Simulation summary

GGA-PBEsol predicts that a cluster of 6 Re atoms on the clean (100) surface of distorted cubic TaN (remark: a soft, vacancy-free slab, unlike the real crystal; the same calculation in r2SCAN+rVV10 missed its lab check; reactions weren't searched for, so a lower one may exist) has an energy difference E(surface bonds broken) − E(lowest intact form) of -1.74 eV.
r2SCAN+rVV10 predicts that the Pd_n cluster (n = 2) adsorbed on a 1T-phase PtSe2 monolayer (remark: this method missed its lab check; reactions weren't searched for, so a lower one may exist) has an energy difference E(surface bonds broken) − E(lowest intact form) of -0.14 eV.
r2SCAN+rVV10 gives Fe_6 on clean Si(100)-p(2×2) with buckled dimers (remark: this method missed its lab check; reactions weren't searched for, so a lower one may exist) an energy difference E(surface bonds broken) − E(lowest intact form) of -0.02 eV.
r2SCAN+rVV10 predicts that a 6-atom Pt cluster on TiN(111) capped by 1 ML NH occupying the N sites of the following layer (remark: an idealized termination; this method missed its lab check; reactions weren't searched for, so a lower one may exist) has an energy difference E(surface bonds broken) − E(lowest intact form) of -0.80 eV.
r2SCAN+rVV10 gives a 2-atom Nb cluster on a free monolayer of MoS2, with one top S in 16 missing (remark: this method missed its lab check; reactions weren't searched for, so a lower one may exist) an energy difference E(surface bonds broken) − E(lowest intact form) of -1.80 eV.
r2SCAN+rVV10 gives Fe_3 cluster on monolayer MoTe2 (remark: this method missed its lab check; reactions weren't searched for, so a lower one may exist) an energy difference E(surface bonds broken) − E(lowest intact form) of -3.56 eV.
r2SCAN+rVV10 predicts that a 6-atom Ti cluster on bare CoSi2(111), ending in a Si-Co-Si trilayer (remark: this method missed its lab check; reactions weren't searched for, so a lower one may exist) has an energy difference E(surface bonds broken) − E(lowest intact form) of -0.38 eV.
r2SCAN+rVV10 gives Ta_6 cluster on monolayer MoSe2 (remark: this method missed its lab check; reactions weren't searched for, so a lower one may exist) an energy difference E(surface bonds broken) − E(lowest intact form) of -1.91 eV.
r2SCAN+rVV10 predicts that Re_6 adsorbed on TMS-functionalized α-cristobalite SiO2(101) (2.4 O-TMS and 2.4 OH groups per nm²) (remark: this method missed its lab check; reactions weren't searched for, so a lower one may exist) has an energy difference E(surface bonds broken) − E(lowest intact form) of -2.66 eV.
r2SCAN+rVV10 gives Nb ad-cluster of 5 atoms on Al(111) (remark: this method missed its lab check; reactions weren't searched for, so a lower one may exist) an energy difference E(surface bonds broken) − E(lowest intact form) of -2.22 eV.